DFT results

formula & symmetry & functional & magnetic moment [μB/atom] \\
\hline
Na2CuO2 (sodium copper oxide) & Immm & optB88-vdW & 0.19 \\